{"formula": "Zn3SSe2", "sg": "Cm, No. 8", "case": "Te_Se (site 1 of 4), 1 in 12", "xc": "HSE06", "calculated max. energy gap near E_F [eV]": 2.360, "calculated energy separation between the highest filled and lowest empty states [eV]": 2.360}
{"formula": "CaRuRhC2", "sg": "I-4m2", "case": "(100) surface, 14.8 Å film", "xc": "r2SCAN", "surface energy [J/m²]": 1.45}
{"formula": "SrMg2O3", "sg": "Immm, No. 71", "case": "(100) surface plane, 6.7 Å film", "xc": "r2SCAN", "ionisation energy [eV]": 4.62}
{"formula": "Sc3Ru3BP2", "sg": "P-62m", "case": "(10-10) surface, 5.6 Å film", "xc": "PBEsol", "workfunction [eV]": 3.68}
{"formula": "CaPb4S5", "sg": "Immm, No. 71", "case": "V_Pb[0] (site 1 of 2), 30-atom cell, from the pure elements", "xc": "WC", "remark": "doubtful: it includes the strain energy of another functional's geometry", "defect formation enthalpy ΔH_f [eV]": 2.76}
{"formula": "Cd3HgZn3Te7", "sg": "Cm, No. 8", "case": "Mn_Zn (site 2 of 3), 1 in 9", "xc": "WC", "total magnetization of the cell [μ_B]": 4.998, "maximum site-projected spin moment [μ_B]": 4.154}
{"formula": "Zr5Pb3Sb", "sg": "P63/mcm, No. 193", "case": "In_Pb, 1 in 12", "xc": "mBEEF", "mean density of states in a window of roughly ±0.4 eV centred on E_F [states/eV per atom]": 0.525}
{"formula": "CrTe2I", "sg": "C2/m, No. 12", "case": "2D sheet, 2 layers", "xc": "r2SCAN+rVV10", "ionisation energy [eV]": 5.37}
{"formula": "Ni3Sb2As2", "sg": "P21/c, No. 14", "case": "Ag_Ni (8-fold site), 1 in 12", "xc": "PBEsol", "mean density of states in a window of roughly ±0.4 eV centred on E_F [states/eV per atom]": 0.516}
{"formula": "HfTiMoCo", "sg": "F-43m, No. 216", "xc": "LDA", "calculated E_g [eV]": 0.00}
{"formula": "FeGa3", "sg": "P42/mnm", "case": "Pt substituting for Ga (3-fold site), 8.33% Pt", "xc": "r2SCAN", "calculated energy separation between the highest filled and lowest empty states [eV]": 0.000}
{"formula": "Heusler MnRu2Sb", "case": "Fe_Mn, 1 in 8", "xc": "r2SCAN", "a-axis lattice constant [Å]": 6.203, "average nearest-neighbor distance at the 8-coordinate dopant site [Å]": 2.658, "lattice volume change on a per-atom basis [%]": -0.110}